According to PBEsol, the band of the O-H stretch of weakly hydrogen-bonded OH bonded to Hf and Si (one mode per cell) at the reacting site after the step In-O-H* + HfCl4 → In-O-HfCl3* + HCl (earlier: InMe3 binds at O-H and loses Me as CH4, then H2O replaces the grafted group's Me with OH, releasing CH4 (twice)) on hydroxylated (101) face of α-cristobalite SiO$_{2}$ with 4.9 OH nm⁻² present as single silanols (1.6 nm² surface cell) (remark: another conformer than in r2SCAN+rVV10; the product may have lower forms) has an average bond length for the stretching mode of 1.010 Å.

According to binary-encounter-Bethe (BEB) theory on G0W0 levels//ωB97X-D3(BJ), gaseous Fe(O2CH)2 (name: bis(formato)iron) (remark: not checked against measurements) has a total electron impact ionisation cross-section at 10 eV of 0.0109 Å², a total electron impact ionisation cross-section at 12 eV of 0.117 Å², a total electron impact ionisation cross-section at 15 eV of 1.08 Å², a total electron impact ionisation cross-section at 20 eV of 3.32 Å², a total electron impact ionisation cross-section at 30 eV of 7.27 Å² and a total electron impact ionisation cross-section at 50 eV of 11.3 Å².

According to DD-PBE0, H interstitial in 3:1:2 (In:W:Zn) amorphous In-W-Zn oxide (mean over samples, Fermi level at the conduction band minimum, against ½H$_{2}$) (remark: a learned potential made the glass; the activation energy is too high, to judge by measurements on In-Ga-Zn oxides) has a formation plus migration energy for long-range diffusion, from the lowest-energy site, charge state +1 of 0.95 eV.

According to RPBE at r2SCAN's lattice, O$_{i}$–P$_{Si}$ in beta-Si$_{3}$N$_{4}$ (charge 0, Cs symmetry, local vibrational mode: the 2nd highest of 3, mostly of atoms other than the defect's P and O, in a phonon gap) (remark: its lab check passed, but had no case like this) has a harmonic wavenumber ν̃ of 828 cm-1.

At the LC-ωPBE-D3(BJ)/SMD//B3LYP-D4 level, aqueous-phase scission of the aluminum–phosphorus bond in Al(OH)$_{2}$(H$_{2}$O)-PH$_{2}$ (a molecular model for AlP) by HCl (3 extra explicit H2O, [preassociated etchant] = 1 M, via initial coordination of the entering group to the metal) (remark: this method missed its lab check; the metal has fewer neighbors than in many solids, so may react far more easily than its film; the metal may hold too few waters; ωB97M-V's barriers on metals are below measured ones) shows an overall free-energy barrier ΔG‡ (25 °C, largest climb from the reactants or any earlier minimum) of 38.6 kJ/mol and a base-10 logarithm of the per-bond Eyring rate in s⁻¹ at 25 °C and a pre-associated etchant concentration of 1 mol L⁻¹ of 6.0.

According to r2SCAN + Landauer transport, H interstitial at the asymmetric Σ75 (3 $\bar{4}$ 0)/(2 $\bar{1}$1 10) grain boundary in bcc Mo (52.2°) (site at rank 190 of 210 in descending stability according to a machine-learned interatomic potential, solute atoms per area 0.67 nm⁻²) (remark: this method missed its lab check on pure metals' clean boundaries) has an excess specific resistance relative to the clean boundary of 0.003 fΩ m², a RA of 0.948 fΩ m², a mean electron reflectance with the (3 $\bar{4}$ 0) grain as the incident side of 53.1 %, a mean electron reflectance with the (2 $\bar{1}$1 10) grain as the incident side of 52.4 % and a Landauer conductance per unit cross-sectional area of 0.5565 ×10¹⁵ S/m².

At the HSE06 level, V$_{O}$–La$_{Zr}$ in ordered Hf$_{0.5}$Zr$_{0.5}$O$_{2}$ (Pc) (polar orthorhombic phase, Hf and Zr in alternate (001) planes, charge 0, spin 1/2, on the O site with 1 Hf and 2 Zr at a mean 2.11 Å, about C1 symmetry, nucleus: O with 2 Zr at 2.11 to 2.34 Å and 2 Hf at 2.16 to 2.20 Å, 2.2 Å from the atom with the most spin) shows a N$_{p}$↑ − N$_{p}$↓ in the atom's PAW sphere of 0.020 electrons.

According to binary-encounter-Bethe (BEB) theory on G0W0 levels//ωB97X-D3(BJ), gaseous W(NtBu)2(NMe2)2 (name: bis(tert-butylimido)bis(dimethylamido)tungsten (BTBMW)) (remark: not checked against measurements) has a total electron impact ionisation cross-section at 8 eV of 0.120 Å², a total electron impact ionisation cross-section at 10 eV of 1.32 Å², a total electron impact ionisation cross-section at 12 eV of 3.21 Å², a total electron impact ionisation cross-section at 15 eV of 8.59 Å², a total electron impact ionisation cross-section at 20 eV of 20.4 Å² and a total electron impact ionisation cross-section at 30 eV of 36.9 Å².

At the HSE06 on r2SCAN geometries level, an O atom (bonded to 2 Ga and 1 Zn; 3.52 Å from the defect) at interstitial H (charge -1; as H on metal; nearest metals Ga at 1.6 Å, Zn at 2.2 Å, Ga at 2.5 Å, Zn at 2.9 Å and Zn at 3.0 Å) in a-Ga-Zn-O (cation ratio Ga:Zn = 1:1) (remark: such values missed their lab check; a learned potential made the glass; usually not the lowest form at this charge; the sign means little, as η is near 1) shows an oxygen-17 quadrupolar coupling C_Q of 5.29 MHz.

At the ωB97M-V//ωB97X-D3(BJ) level, the gas-phase ion-pair formation e⁻ + Cr(CO)5(N2) → Cr(CO)5⁻ + N2⁺ + e⁻ (remark: not checked against measurements) shows a reaction threshold energy from thermochemistry at 0 K of 14.87 eV.

According to ωB97X-D3(BJ), the HfH(CH$_{3}$O)$_{3}$ + SiH$_{4}$ → HfH$_{2}$(CH$_{3}$O)$_{2}$ + SiH$_{3}$OCH$_{3}$ TS (ligand exchange, gas phase) (reaction path with spin multiplicity 1) has a magnitude of ν$_{imag}$ of 266 cm-1, a r(Hf–Si) for the extra bond linking the two reactants of 3.12 Å, a Mayer bond order for the additional inter-reactant Hf-Si bond of 0.17 and a Hirshfeld charge of the first reactant fragment of 0.13 e.

According to binary-encounter-Bethe (BEB) theory on G0W0 levels//ωB97X-D3(BJ), gaseous Co(vtms)(CO)(NO) (name: carbonyl(nitrosyl)(vinyltrimethylsilane)cobalt) (remark: not checked against measurements; G0W0's first level is far from the vertical ionization energy; spin-contaminated) has a k$_{iz}$ (Maxwellian, T$_{e}$ = 2 eV) of 8.1e-16 m³/s, a k$_{iz}$ (Maxwellian, T$_{e}$ = 3 eV) of 5.8e-15 m³/s, a k$_{iz}$ (Maxwellian, T$_{e}$ = 5 eV) of 3.6e-14 m³/s and a k$_{iz}$ (Maxwellian, T$_{e}$ = 10 eV) of 1.9e-13 m³/s.

At the r²SCAN level, a Ga atom (bonded to 4 O; 2.94 Å from the defect) at an O vacancy (charge +2; the missing O was bonded to 3 Ga; nearest metals Ga at 2.2 Å, Ga at 2.3 Å, Ga at 2.4 Å, Ga at 2.9 Å and Ga at 3.3 Å) in a-Ga-Zn-O (cation ratio Ga:Zn = 5:1) (remark: such values missed their lab check; a learned potential made the glass) shows a ⁷¹Ga quadrupole coupling constant (C_Q) of 14.5 MHz and an EFG asymmetry parameter η of 0.60.

At the r2SCAN+rVV10 level, a vacuum-separated ZrO$_{2}$ (100) slab containing 6 cation planes and constructed from the non-centrosymmetric orthorhombic structure (space group Pca2_1) (polar axis [001], bare (1×2) slab, 1 Be on Zr sites and 1 oxygen vacancy per 51 Å², dopants in the 2nd cation layer) (remark: not checked against measurements) shows an average ECN of Be of 3.9, a mean Be–ligand bond length of 1.667 Å, an average Bader charge on the beryllium atoms of 1.74 e, a separation of the closest Be–V_O pair of 3.15 Å and an average change in bond vectors far from the dopants of 0.02 Å.

According to LC-ωPBE-D3(BJ)/SMD//B3LYP-D4, water-induced Si–N bond scission in aqueous Si(NH$_{2}$)$_{3}$-N(CH$_{3}$)SiH$_{3}$ (a molecular model of SiCN) (associative pathway in pure water, 3 extra explicit H2O) (remark: this method missed its lab check) has a Gibbs free energy of the reactant complex relative to the separated reactants at 25 °C of 4.8 kJ/mol, a Gibbs free energy change from the isolated reactants to the second transition state (hydrogen transfer) at 25 °C of 14.8 kJ/mol, a G$_{rel}$ of intermediate 2 (adduct, 25 °C, reference: reactants at infinite separation) of -5.0 kJ/mol and a Gibbs free energy of TS3 (Si-O bond formation) relative to the separated reactants at 25 °C of 54.5 kJ/mol.

At the r2SCAN ΔSCF on r2SCAN+rVV10 geometries level, a surface Ta atom (bonded to 3 N, and to Cl and Mo of the adsorbate; 0.1 Å above the adsorbate-free surface's top heavy atom) beside reacted MoCl5 (split into Cl2Mo (on Ta) and 3 × Cl (on Ta)) on bare θ-TaN(0001), ending in Ta (adsorption density 1.12 nm⁻²) (remark: its lab check passed, but had no case like this; the surface is metastable, as it has a lower form; other products may be lower) shows a Ta 4f7/2 BE shift from the substrate signal of -0.66 eV, an initial-state term of ΔE$_{B}$(Ta 4f7/2) relative to the substrate line of -0.30 eV and a final-state (screening) contribution to the Ta 4f7/2 binding energy shift from the substrate line of -0.36 eV.

At the r2SCAN+rVV10 level, the P21/c monoclinic phase of HfO$_{2}$ with Y dopants on 6.25% of cation sites and P co-dopants on 6.25% (zero external stress, random alloy modelled by one Hf$_{28}$Y$_{2}$P$_{2}$O$_{64}$ SQS) shows a mean Bader charge on Y atoms of 2.24 e, a mean Bader charge on Hf atoms of 2.72 e, a mean Bader charge on P atoms of 3.86 e and a mean Bader charge on O atoms of -1.38 e.

At the PBE0-D3(BJ) on r2SCAN+rVV10 geometries level, the reaction Si-O + HCl → Si-Cl + H-O of one molecule with one Si-O bond in Zn$_{2}$SiO$_{4}$ in non-crystalline form (reaction at Si in 4-fold O coordination, cleaving a representative 1.65 Å bond to O that is linked to 1 Si and 2 Zn at 117° and 134° to the cleaved bond) (remark: the same calculation in r2SCAN+rVV10 missed its lab check on reaction energies; a learned potential made the glass; other bonds change too; the search is unsure in glasses with a metal; the molecule splits at another bond first; the attacked bond doesn't fully break) shows an energy of reaction from the separated gas molecule and glass, negative when energetically favored of 2.20 eV.

According to r2SCAN+rVV10, Sr adatom on a free-standing 1H-MoS$_{2}$ monolayer with two neighbouring V_S2 column vacancies, top and bottom S missing in each (at the site with the largest binding energy) (remark: a lower state that displaces an atom of the sheet isn't counted) has a distance from the sheet's mid-plane of 2.92 Å, a q$_{Bader}$(Sr) of 1.55 e, a Hirshfeld atomic spin moment, Sr of 0.00 μ_B, a net spin magnetization of 0.0 μ_B, a minimum Sr–S separation of 2.83 Å and a minimum Sr–Mo separation of 3.27 Å.

At the PBEsol level, a single Mg adatom at a close-packed step of W(110) (remark: the same calculation in r2SCAN+rVV10 missed its lab check on barriers) shows an energy barrier for adatom hops across the upper terrace of 0.244 eV, a step-edge diffusion barrier (hopping along the step's foot) of 0.268 eV, an energy barrier for an adatom at the upper step edge to hop down to the lower terrace of 0.578 eV and an ES barrier for descent by hopping, E$_{saddle}$(step) − E$_{saddle}$(terrace) of 0.430 eV.

According to r2SCAN molecular dynamics, one impact of a neutral 25 eV Ne atom on m-HfO$_{2}$($\bar{1}$11) fluorinated to 18.3 F atoms/nm² (normal incidence, aimed 0.1 Å from the highest Hf atom, on a line passing 0.54 Å from an F 1.8 Å above the top and 0.10 Å from an Hf at the top, slab at 0 K, depths below the host's highest atom, negative above it) (remark: one trajectory, not a mean) has a slab kinetic energy at 0.8 fs of 0.00 eV, a slab kinetic energy at 5 fs of 0.00 eV, a slab kinetic energy at 9.3 fs of 0.17 eV, a slab kinetic energy at 13.5 fs of 5.98 eV, a slab kinetic energy at 16 fs of 12.35 eV and a slab kinetic energy at 24.8 fs of 13.72 eV.

At the CCSD(T)//ωB97X-D3(BJ) level, the gas-phase ion-pair formation e⁻ + SnCl2(NEtMe) → SnCl2⁻ + NEtMe⁺ (rearranged) + e⁻ (remark: not checked against measurements) shows a reaction threshold energy from thermochemistry at 0 K of 4.71 eV.

At the r2SCAN+rVV10//rev-vdW-DF2 level, the reaction cyclo[CH2CH2CH2CH2CH2]* → cyclo[CH2CH2CH2CH2CH]* + H* on Si/Ti-terminated Ti5Si3(0001) (remark: not checked against measurements; run without spin, with rev-vdW-DF2's change with spin added; the program warned about an electronic state) shows a ΔE$_{rxn}$ (species adsorbed separately) of -2.08 eV.

At the PBEsol on HSE06 geometries level, Os$_{Ga}$ in gallium phosphide (GaP) (charge 0, spin 1/2, about C3v symmetry, nucleus: P with 1 Os at 2.30 Å and 3 Ga at 2.37 Å, 2.3 Å from the atom with the most spin) (remark: the isotropic part lacks core polarization; in a test radical the isotropic part was over 25% off the all-electron value) shows a ³¹P isotropic hyperfine interaction a$_{iso}$ of 80.5 MHz and a ³¹P anisotropic hyperfine coupling constant b (A∥ = a + 2b) of 29.4 MHz.